Calculated properties

Formula  Space group  Case  Theory  Remark  Result  observed
RhTeCl  C2/m  two-dimensional (2D) nanosheet, 1 ML  optB88-vdW  -  hole mass (harmonic mean over directions) 5.623 m_e  -
RuRhAlSi  F-43m  (110) surface, 6.2 Å film  vdW-DF3-opt1  -  theoretical band gap 0.00 eV  -
GePbC  P-3m1  -  r2SCAN  -  formation energy 0.81 eV per atom  -
Pt₄BiSb₃As₄  R3  -  PBEsol  -  formation energy -0.46 eV per atom  -
(110) distrontium silicide surface  Pnma  4.3 Å thick film  PBEsol+D3(BJ)  -  ionization energy 1.19 eV  -
NbW  -  (111) thin film, approx. thickness 7 Å, Ta instead of the outermost Nb  PBEsol  -  work function 3.71 eV  -
CaMgAu2  R-3m  (11-20) surface, 11.6 Å film  mBEEF  -  density of states within about 0.2 eV of the Fermi level 0.371 states/eV per atom  -
InGa2AlAs4  C2  -  r²SCAN+rVV10  -  electron effective mass 0.07 electron masses  -
V4N2PAs  P-6m2  -  HSE06  -  theoretical band gap 0.00 eV  -
zirconium monosulfide  P4/nmm  Li on the Zr site (Li_Zr), 25% Li substitution  r²SCAN+SOC  -  density of states within about 0.4 eV of the Fermi level 0.437 states/eV per atom  -
Zr₂PbC MAX phase  -  neutral Pb vacancy (V_Pb), 32-atom supercell, elemental reference states  r²SCAN+SOC  doubtful: it includes the strain energy of another functional's geometry  formation energy 2.01 eV  -
LaIrRhAs₂  Cmme  Si on the As site (Si_As) (4-fold site), 1 out of 12  rev-vdW-DF2  -  density of states within about 0.4 eV of the Fermi level 0.582 states/eV per atom  -
Sr₂CuSi₂O₇  P-42₁m  La on the Sr site (La_Sr), 1 out of 8  r²SCANh  -  theoretical widest gap near the Fermi level 1.806 eV; theoretical gap between filled and empty levels 0.000 eV; net spin moment of the cell 3 μB; largest spin moment on one atom 0.680 μB  -
(0001) Au₃In₃Sb surface  R-3  11.2 Å thick film  r2SCAN  -  mean distance to the nearest neighbour 2.802 Å; distance between the film's outermost nuclei 9.158 Å; shortest distance between two atoms 2.776 Å  -
MnRh₂Al₃  P4/mmm  -  HSEsol  -  magnetic moment 0.48 μB per atom  -
GdRuSi  P4/nmm  -  LDA  -  magnetic moment 2.41 μB per atom  saturation moment per atom = 2.3 μB (CeFeSi type, 4 K, approximate, field-oriented free powder, magnetometry)
(001) Co₂PtNi₂ surface  C2/m  4.0 Å thick film  HSEsol  doubtful: it includes the strain energy of another functional's geometry  surface energy 2.30 J/m²  -
Ca₂Ag₄ZnGa₃  P-4m2  neutral Ca vacancy (V_Ca), supercell of 30 atoms  r²SCAN+D4  -  density of states within about 0.4 eV of the Fermi level 0.437 states/eV per atom  -
TiCr₃Te₈  R-3m  two-dimensional (2D) nanosheet, 1 ML  LDA  -  work function 5.33 eV  -
LaRhGe  C2/m  -  r2SCAN  -  density of states within about 0.2 eV of the Fermi level 0.448 states/eV per atom  -
Pt₇Al  Fm-3m  neutral Pt vacancy (V_Pt) (next to 2 Al and 10 Pt), supercell of 32 atoms  vdW-DF-cx  -  density of states within about 0.4 eV of the Fermi level 0.983 states/eV per atom  -
Ba2ThCu2Se5  C2/m  (010) surface, 4.2 Å film  HSE06  -  theoretical band gap 2.69 eV  -
Mg3La4  Cmmm  Al substituting for Mg, 1 in 12  HSE06  -  substitution energy -0.62 eV  -
UCu2Si2  P4/nmm  neutral Cu-on-U antisite, 30-atom cell, from the pure elements  HSE06  doubtful: it includes the strain energy of another functional's geometry  formation energy 4.13 eV  -
Ta₅Al₃  Fmmm  neutral B in an interstitial position (Bᵢ), in the aluminum-rich limit, using a cell of 32 atoms  HSE06  doubtful: it includes the strain energy of another functional's geometry  formation energy 0.21 eV  -
(100) Ruddlesden-Popper Ba₂ZrO₄ surface  -  10.4 Å thick film  PBEsol  -  electron affinity 1.08 eV  -
Hf₂Nb₂CN₃  P2/m  -  PET-OMat-S (machine-learned potential)  -  shear modulus (Hill average) 133.8 GPa; Young's modulus (Hill average) 341.8 GPa; Poisson's ratio (Hill average) 0.278; longitudinal speed of sound in a polycrystal 6.347 km/s; transverse speed of sound in a polycrystal 3.522 km/s; elastic Debye temperature 517.6 K  -
Sc₂Bi₂Sb₂Te₉  -  neutral Te vacancy (V_Te) (site 3 of 9) in a sheet, 30-atom supercell, elemental reference states  r²SCAN+rVV10+SOC  doubtful: it includes the strain energy of another functional's geometry  formation energy 2.00 eV  -
ordered Sb₂Se₀.₅Te₂.₅  R3m  -  r²SCAN+D3(BJ)  -  lattice constant a 4.240 Å; lattice constant c 60.94 Å  -
PdWP₂  P6₃/mmc  -  PBEsol  -  bulk modulus 201 GPa  -
V₂Se  P4/nmm  -  LDA+SOC  -  theoretical band gap 0.00 eV  -
CaMgPd  Pnma  -  TM  -  density of states within about 0.4 eV of the Fermi level 0.424 states/eV per atom  -